First-principles data

[r2SCAN] Ta₂Nb₅Ni₆ in R-3m: permittivity at 633 nm (ε1) = -2.9, permittivity at 633 nm (ε2) = 25
[r2SCAN] La2Cu3Ga4Ge in P-4m2: permittivity at 633 nm (ε1) = -3.8, permittivity at 633 nm (ε2) = 22
[r2SCAN] CaMg3Pd in Pnma: permittivity at 633 nm (ε1) = -16, permittivity at 633 nm (ε2) = 5.9
[r2SCAN] CaNi₅Sn₃ in Cmcm: permittivity at 633 nm (ε1) = -3.9, permittivity at 633 nm (ε2) = 15
[r2SCAN] VNiGa₂ in P4/mmm: permittivity at 633 nm (ε1) = 8.0, permittivity at 633 nm (ε2) = 20
[r2SCAN+rVV10] La₇GeBi₂N₂ in I4/mmm: permittivity at 633 nm (ε1) = 6.8, permittivity at 633 nm (ε2) = 9.4
[r2SCAN] Y₂MgPd₂ in P4/mbm: permittivity at 633 nm (ε1) = -5.3, permittivity at 633 nm (ε2) = 12
[r2SCAN] Zn₄In₂Ga₅ in C2/m: permittivity at 633 nm (ε1) = -35, permittivity at 633 nm (ε2) = 31
[r2SCAN] Ti₂Fe₂Co₂InAl in P-4m2: permittivity at 633 nm (ε1) = 11, permittivity at 633 nm (ε2) = 17
[r2SCAN] ScMgZrZn in P4mm: permittivity at 633 nm (ε1) = -3.7, permittivity at 633 nm (ε2) = 22
[r2SCAN] La₂Rh₂Sn₃ in C2/m: permittivity at 633 nm (ε1) = 2.6, permittivity at 633 nm (ε2) = 20
[r2SCAN] Y₂Pd₂Pt₄Si in I4/mmm: permittivity at 633 nm (ε1) = -1.9, permittivity at 633 nm (ε2) = 23
[r2SCAN] Au₃Zn₅ in Cmmm: permittivity at 633 nm (ε1) = -23, permittivity at 633 nm (ε2) = 16
[r2SCAN] Sc6C2OS3 in C2/m: permittivity at 633 nm (ε1) = 5.8, permittivity at 633 nm (ε2) = 2.0
[r2SCAN] CePt₂B in P6₂22: permittivity at 633 nm (ε1) = 1.7, permittivity at 633 nm (ε2) = 16
[r2SCAN] Rh₂TaIn in P4/mmm: permittivity at 633 nm (ε1) = -1.1, permittivity at 633 nm (ε2) = 21
[r2SCAN] WAlGe in I4mm: permittivity at 633 nm (ε1) = 8.6, permittivity at 633 nm (ε2) = 11
[r2SCAN] Sr₂Rh₃CuAs₄ in P-4m2: permittivity at 633 nm (ε1) = -5.7, permittivity at 633 nm (ε2) = 8.5
[r2SCAN+rVV10] NiBi₃ in Pnma: permittivity at 633 nm (ε1) = -0.34, permittivity at 633 nm (ε2) = 25
[r2SCAN] Mg₃Ru₂IrSn₃ in P-62m: permittivity at 633 nm (ε1) = -0.56, permittivity at 633 nm (ε2) = 15
[r2SCAN] La₅NiGe₃ in P6₃/mcm: permittivity at 633 nm (ε1) = 3.9, permittivity at 633 nm (ε2) = 18
[r2SCAN] YPtZn₄ in Cmcm: permittivity at 633 nm (ε1) = -15, permittivity at 633 nm (ε2) = 15
[r2SCAN] TiRhZnIn in F-43m: permittivity at 633 nm (ε1) = 2.4, permittivity at 633 nm (ε2) = 21
[r2SCAN] Ti₃IrS₆ in R-3: permittivity at 633 nm (ε1) = 2.6, permittivity at 633 nm (ε2) = 13